First-principles data

rutile tin dioxide, iron substitutional on tin, charge +1, spin 3/2, about D2h symmetry, nucleus: Sn with 6 O at 2.06 to 2.08 Å, 5.74 Å from the atom with the most spin, mean of 8 alike by r2SCAN on HSE06 geometries (remark: the ground state is unsure) → spin density integrated over the atom's Voronoi cell 0.000 electrons
alpha-quartz SiO2 [P3221], N on O's site next to interstitial H, charge +1, C1 symmetry by HSE06 at r2SCAN's lattice → H···A distance (A = nearest acceptor faced by the defect H, here O) 2.265 angstrom, d(N–H) at the defect 1.030 angstrom
one H atom captured in an O vacancy in a-InGaZnO_x (In:Ga:Zn = 1:3:2), site-averaged, N = 5, first shell 2 Ga + 1 Zn, EC − EF = 0, w.r.t. ½O2 and ½H2 by hybrid DFT (HSE06) (remark: a learned potential made the glass; not checked against measurements) → formation energy in charge state +1 4.06 eV
WO3 adsorbate on W(110) by optB88-vdW//rev-vdW-DF2 (remark: the same calculation in rev-vdW-DF2 missed its lab check on binding energies) → G_ads (harmonic), 10 Pa, 200 °C -4.66 eV, G_ads (harmonic), 10 Pa, 300 °C -4.39 eV, G_ads (harmonic), 10 Pa, 400 °C -4.12 eV
gaseous InMe2(SH), name: dimethyl(sulfanyl)indium by r2SCAN-D4//ωB97X-D3(BJ) (remark: not checked against measurements) → vertical IE 8.98 eV, AIE 8.48 eV, adiabatic electron affinity 0.71 eV, vertical detachment energy of the anion 1.45 eV
body-centered cubic tantalum, gold-vacancy complex, lowest-energy structure on the migration pathway by DFT-PBEsol (remark: this method missed its lab check) → defect relaxation volume -9.5 Å^3
asymmetric 52.2° grain boundary (3 -4 0)/(2 -11 10) (Σ75) in bcc Mo by PBEsol + Landauer transport (remark: the same calculation in r2SCAN missed its lab check) → specific resistance 0.906 fΩ m², average electron reflection coefficient, incident from the (3 -4 0) grain 52.8 %, average electron reflection coefficient, incident from the (2 -11 10) grain 52.1 %, G/A (Landauer) 0.5787 ×10¹⁵ S/m²
the gas-phase dissociative electron attachment e⁻ + Ni(O2CH)2 → Ni(O2CH) + O2CH⁻ by PBE0-D3(BJ)//ωB97X-D3(BJ) (remark: not checked against measurements; a ground state's spin is unsure) → 0 K thermochemical limit for the reaction 0.76 eV
amorphous Ga2O3, O atom (bonded to 3 Ga; 2.96 Å from the defect) (the higher in coupling of 2 such) at an O vacancy (charge 0; the missing O was bonded to 3 Ga; nearest metals Ga at 1.3 Å, Ga at 1.7 Å, Ga at 3.0 Å, Ga at 3.2 Å and Ga at 3.3 Å) by LAK on r2SCAN geometries (remark: such values missed their lab check; a learned potential made the glass; includes a lasting rearrangement of the glass) → ¹⁷O quadrupole coupling C_Q (eQV_zz/h) 5.50 MHz
(111) surface of iridium with one adatom, reaction Ir* + 3 Hacac(g) → Ir(acac)3(g) + 1.5 H2(g) at the added Ir atom (originally bonded to 3 Ir), in-plane supercell area: 1.59 nm2 by rev-vdW-DF2//r2SCAN+rVV10 (remark: not checked against measurements; its electronic state is in doubt) → overall reaction energy per removed atom -0.61 eV
NiCl2(10-14), reaction Ni* + 2 Cl* + 2 Htfac(g) → Ni vacancy + Ni(tfac)2(g) + 2 HCl(g) (tfac = trifluoroacetylacetonate) at a top Ni atom (originally bonded to 5 Cl), 1.44 nm² cell by RPBE//r2SCAN+rVV10 (remark: r2SCAN+rVV10 missed its lab check on which materials etch; another spin state is close in energy) → overall reaction energy per removed atom 1.05 eV
loss of one F atom from adsorbed SiCl2F to the Ni/Si-terminated NiSi(111) surface, leaving SiCl2* and F* by harmonic transition-state theory on r2SCAN+rVV10//rev-vdW-DF2 (remark: the same calculation in rev-vdW-DF2 missed its lab check on barriers) → log10 of the forward rate coefficient in s⁻¹ at 200 °C 5.8, log10 of the forward rate coefficient in s⁻¹ at 300 °C 7.0, log10 of the forward rate coefficient in s⁻¹ at 400 °C 7.8, 300 °C reverse rate constant per site at unit coverages, log10(k/s⁻¹) 2.3
zinc-blende InAs [F-43m], B on In's site, neutral by r2SCAN + T-matrix and Boltzmann transport (remark: this method missed its lab check; the host's gap nearly or wholly closes in this functional) → n_defect for a 10% reduction in κL at room temperature 1.3e+19 per cm³, n_defect for a 50% reduction in κL at room temperature 2e+20 per cm³
bare Ru(0001) vs. a-Al2O3 (7.2 OH/nm²), initial uptake of bis(ethylcyclopentadienyl)ruthenium after the inhibitor 3-hexyne (100 Pa; a full layer wherever it stays), gas-phase precursor at a pressure of 10 Pa by transition-state theory on r2SCAN+rVV10 (no better than guessing on published processes) (remark: this method missed its lab check on sticking probabilities; first steps on ideal surfaces, not a film's selectivity; one patch of a glass that a learned potential made; the slab has a lower form; this approach missed its lab check on selectivity; uptake on Ru(0001) is rough) → log10 uptake rate on Ru(0001) minus log10 uptake rate on Al2O3 at 150 °C 1.0, log10 uptake rate on Ru(0001) minus log10 uptake rate on Al2O3 at 250 °C 0.8, log10 uptake rate on Ru(0001) minus log10 uptake rate on Al2O3 at 350 °C 0.9
hydrogen interstitial close to the amorphous ZrO2/amorphous Al2O3 interface, d = 2.8 Å from interface 1 into a-ZrO2, bonding: 1 O (q = +1), 2 Zr (q = -1) by TASK (remark: one site in one model; its depth differs with its charge; the same calculation in HSE06 missed its lab check) → (+1/-1) charge transition level above the VBM of amorphous ZrO2 3.45 eV
decomposition of adsorbed CH3NH to adsorbed CH3 and adsorbed NH on Co/Si-terminated CoSi2(110) by harmonic transition-state theory on optB88-vdW//rev-vdW-DF2 (remark: the same calculation in rev-vdW-DF2 missed its lab check on barriers) → log10 of the forward rate coefficient in s⁻¹ at 200 °C -8.3, log10 of the forward rate coefficient in s⁻¹ at 300 °C -4.5, log10 of the forward rate coefficient in s⁻¹ at 400 °C -1.8, 300 °C reverse rate constant per site at unit coverages, log10(k/s⁻¹) -8.5
reaction SiN(CH3)2* → N(CH3)2* + Si* on Si-terminated HfSi(210) (axes b < c < a) by harmonic transition-state theory on rev-vdW-DF2 (remark: this method missed its lab check on barriers) → log10 of the forward rate coefficient in s⁻¹ at 200 °C 5.3, log10 of the forward rate coefficient in s⁻¹ at 300 °C 6.7, log10 of the forward rate coefficient in s⁻¹ at 400 °C 7.8, 300 °C reverse rate constant per site at unit coverages, log10(k/s⁻¹) 7.8
initially bare wurtzite ZnO(10-10), after adsorbing 1.5 HBr per nm², 1.34 nm² cell by r2SCAN+rVV10 (remark: from a provisional projection) → pre-modification mean ICOHP of the back bonds to Zn that survive, at surface O that becomes bonded to 1 added H -2.56 eV, mean ICOHP per intact O–Zn back bond in the modified surface, surface O carrying 1 added H -1.61 eV
NH3 on clean NiAl(110), coverage 1.08 × 10¹⁴ cm⁻², molecular state by vdW-DF2 → shortest N(adsorbate)-Al(surface) bond length 2.14 angstrom
CuAu-type In0.5Ga0.5As, platinum substitutional on gallium, net spin moment: 0 μB for charge +1, 1 μB for charge 0 by DD-r2SCAN (remark: the spin is unsure; from an extrapolated curve; such barriers missed their lab check, and real ones can be far lower) → classical activation energy for electron capture at charge +1, from the CC diagram 0.40 eV
the gas-phase ligand exchange TiCpCl3 + AlH3 → TiHCpCl2 + AlH2Cl by ωB97M-V//ωB97X-D3(BJ) (remark: not checked against measurements) → relative enthalpy ΔH of the singlet TS in step 2 of 2 at 298 K (separated reactants as zero) -75.3 kJ/mol
SiF2 surface species on a TaSi2(10-12) slab with silicon termination by optB88-vdW//rev-vdW-DF2 (remark: the same calculation in rev-vdW-DF2 missed its lab check on binding energies) → G_ads (harmonic), 10 Pa, 200 °C -0.44 eV, G_ads (harmonic), 10 Pa, 300 °C -0.20 eV, G_ads (harmonic), 10 Pa, 400 °C 0.04 eV
A-type lanthanum oxide, interstitial zinc by DD-RSH-CAM (remark: a lower state may be missing; r2SCAN misplaces the host's 4f levels; a charge may not be stable; the host's gap may be too wide; this method missed its lab check) → (3-/4-) charge transition level above the VBM 6.26 eV, (3-/4-) charge transition level below the CBM 0.03 eV
bulk monoclinic (P21/c) Hf0.5Zr0.5O2, ordered alloy, clamped to the polar phase's lattice in its (001) plane, twofold axis a along the polar phase's long axis by r2SCAN+rVV10 (remark: not checked against measurements) → edge a of its 12-atom cell 5.245 Å, edge b of its 12-atom cell 5.035 Å, edge c of its 12-atom cell 5.249 Å